Computed values

According to HSE06 hybrid DFT, CaCu2SiS4 (I-42m) has a theoretical bandgap of 3.06 eV. At the DFT-LDA level, Ta2RuRh (Fm-3m) shows a theoretical bandgap of 0.00 eV. At the evGW@r²SCAN level, Bi2PbSnO6 (R-3) shows a theoretical bandgap of 2.77 eV. According to optB86b-vdW, Ge2BiInSe5 (Cm) has a theoretical bandgap of 0.15 eV.